Simulation summary

| Crystal | Symmetry | System | Theory | Remark | Result |
|---|---|---|---|---|---|
| NiV | Pm3̄m | - | r²SCAN | - | density of states within about 0.2 eV of the Fermi energy 1.126 states/eV per atom; average vF 3.084 10⁵ m/s; spin polarization near EF 9.30 %; maximum site-projected spin moment 1.616 μ_B |
| GaRhNbLi | F4̄3m | - | r²SCAN | - | isotropic average of the lattice thermal conductivity tensor at room temperature 29.06 W/(m K); isotropic average of the lattice thermal conductivity tensor at room temperature in the absence of isotopic disorder 30.50 W/(m K) |
| LuMgNO | P4/mmm | - | LDA | doubtful: it includes the strain energy of another functional's geometry | E_f -2.51 eV/atom |
| ZrNbSb | I4/mmm | +2% biaxial strain in the (100) plane | PBEsol | - | V/N 20.8 Å³ per atom |
| ordered Sn₀.₂₅Ge₀.₃₇₅Si₀.₃₇₅ | Pm | - | r²SCAN+SOC | - | E_f 0.09 eV/atom |
| Hg₇ZnSSe₇ | P3m1 | - | PET-MAD-S 1.6+D3(BJ) (machine-learned potential) | - | shear modulus (VRH average) 14.33 GPa; VRH-averaged elastic modulus E 39.30 GPa; c11 67.88 GPa; c12 42.87 GPa; c13 37.04 GPa; c33 90.68 GPa |
| WSc₆O₁₂ | R3̄ | under +5.4% shear between [11̄00] and [0001] | SevenNet-0 (machine-learned potential) | - | wavenumber of the lowest-lying optical phonon at the Brillouin zone centre (negative if imaginary) 126.5 cm⁻¹ |
| MoZnN₂ | P6₃/mmc | ε_biax = -0.5% in the (0001) plane | AM05 | - | E(ε) − E(0) 1.057 meV atom⁻¹; mean in-plane stress σ∥ (positive = tensile) -3.324 GPa |
| IBr | P2₁/c | external pressure of 1 GPa | LDA | - | V/N 31.0 Å³ per atom |
| InTiY₂N | P4/mmm | - | SevenNet-0 (machine-learned potential) | - | E_f -0.98 eV/atom |
| Al₃Ga₃P₅As | P3m1 | - | PBEsol | - | harmonic average of the effective mass of holes over crystal directions 0.334 m_e; shear modulus (VRH average) 46.40 GPa; VRH-averaged elastic modulus E 117.3 GPa; c11 150.9 GPa; c12 54.87 GPa |
| Zn₃Cd₄S₅Te₂ | R3m | - | Stillinger-Weber (force field) | - | shear modulus (VRH average) 32.79 GPa; VRH-averaged elastic modulus E 86.25 GPa; c11 136.1 GPa; c12 60.03 GPa; c13 49.21 GPa; c33 115.5 GPa |